At the AM05 level, Na<sub>2</sub>NbO<sub>6</sub>Ta (space group P4/mmm) shows a heat of formation of -2.5 eV per atom.
According to PBE+D3(BJ), a 2D sheet of bismuth telluride chloride (BiTeCl) (space group P6<sub>3</sub>mc) (2 ML) (remark: doubtful) has an ionisation energy of 6.8 eV.
At the PBE level, the (10-11) surface of α-Zr (space group P63/mmc) (14.8 Å film) shows a DOS within ~0.2 eV of E<sub>F</sub> of 1.324 states/eV per atom.
At the MS2 level, Ba<sub>3</sub>Cs<sub>4</sub>Na<sub>5</sub> (space group Amm2) shows a DOS within ~0.4 eV of E<sub>F</sub> of 1.037 states/eV per atom.
At the BLYP level, neutral interstitial H in C<sub>3</sub>Hf<sub>2</sub>Ti (space group I4/mmm) (relative to the pure elements, supercell of 30 atoms) (remark: doubtful: it includes the strain energy of another functional's geometry) shows a formation energy E<sub>f</sub> of 1.0 eV.
According to PET-OMat-S (machine-learned potential), GeSi<sub>3</sub>Sn<sub>2</sub> (space group Imm2) has a shear modulus (VRH average) of 28.81 GPa, an isotropic Young's modulus in the Voigt–Reuss–Hill (VRH) scheme of 74.16 GPa, a Poisson's ratio from the Hill-averaged bulk and shear moduli of 0.287, an estimated Vickers hardness (empirical correlation) of 4.351 GPa, a polycrystalline P-wave velocity of 4.758 km/s and a transverse wave speed c<sub>T</sub> in a polycrystalline solid of 2.600 km/s.
According to HSE06@PBE, the (100) surface of BiSbSe<sub>3</sub> (space group Pnma) (17.4 Å slab) has an ionisation energy of 5.7 eV.
At the PBEsol level, a neutral Nb-on-Ta antisite in TaNbN (space group P31m) (27-atom cell, from the pure elements) (remark: doubtful: it includes the strain energy of another functional's geometry) shows a formation energy E<sub>f</sub> of 0.0 eV.
At the PBE level, In-site Si in CuGeInS<sub>4</sub> (space group I-4) (1/5 substitution) shows a cell length a of 5.502 Å, a lattice parameter c of 10.46 Å, a ⟨d<sub>NN</sub>⟩ (dopant site, 4-fold coordination) of 2.185 Å and a lattice volume change on a per-atom basis of -2.362 %.
According to PBE, the (110) surface of cubic aluminium phosphide (5.8 Å slab) has a γ<sub>surf</sub> of 0.9 J/m².
At the PBE level, the (11-20) surface of RhCo (space group P-6m2) (9.2 Å film) shows a total magnetic moment per atom of 1.3 μB/atom.
At the r2SCAN level, CGeSn<sub>2</sub> (space group P-4m2) shows a DOS within ~0.4 eV of E<sub>F</sub> of 0.162 states/eV per atom.
At the PBEsol level, a neutral N vacancy (next to 4 Sc and 2 Y) in YSc2N3 (space group P4/mmm) (48-atom cell) shows a theoretical ε(lowest unoccupied) − ε(highest occupied) of 0.000 eV.
According to MACE-MPA-0 (machine-learned potential), Sn6Ge3Si5 (space group Cm) has an incompressibility of 56 GPa.
According to PBE, a thin (111)-oriented layer of copper (Cu) (roughly 10 Å in thickness, outermost Cu sites occupied by Ni) has an electron work function of 5.1 eV.
At the PET-OMAD-S (machine-learned potential) level, In5P3Sb2 (space group R3m) shows a heat of formation of -0.1 eV per atom.
According to PBEsol+D3(BJ), the (11-20) surface of In<sub>2</sub>NP (space group P3m1) (7.6 Å slab) has an electron affinity of 4.5 eV.
At the LAK level, carborundum (SiC) (space group P-6m2) shows a theoretical direct gap E<sub>g</sub>,dir of 2.303 eV. As measured, SiC (cubic, F-43m) has a smallest direct gap of 6.0 eV (300 K).
At the PET-OMat-S+D3(BJ) (machine-learned potential) level, N-site As (site 1 of 3) in Al<sub>5</sub>GaN<sub>6</sub> (space group P31m) (1/18 substitution) shows a ΔE<sub>sub</sub> of 5.0 eV.
According to PBEsol, Se-site Br in GeSb<sub>2</sub>Se<sub>2</sub>Te<sub>2</sub> (space group R-3m) (1/8 substitution) has a ΔE<sub>sub</sub> of -0.4 eV.
At the HSEsol level, a neutral C antisite on the Si site (site 2 of 2) in C<sub>2</sub>SiTi (space group P3m1) (32-atom supercell) shows a theoretical widest DOS gap near the Fermi level E<sub>F</sub> of 1.520 eV and a theoretical ε(lowest unoccupied) − ε(highest occupied) of 1.520 eV.
According to PBEsol, the (10-10) surface of AuGeSc (space group P6<sub>3</sub>mc) (7.5 Å slab) has a DOS within ~0.2 eV of E<sub>F</sub> of 0.637 states/eV per atom.
According to GFN1-xTB (tight binding), a neutral Ge-on-Si antisite (site 1 of 2) in Ge3Si2C3 (space group P3m1) (32-atom cell) has a DOS within ~0.4 eV of E<sub>F</sub> of 0.130 states/eV per atom.
At the r2SCAN level, a neutral S vacancy (next to 1 Cd and 3 Mg) in Cd<sub>2</sub>MgS<sub>3</sub> (space group P3m1) (relative to the pure elements, supercell of 24 atoms) (remark: doubtful: it includes the strain energy of another functional's geometry) shows a formation energy E<sub>f</sub> of 3.9 eV.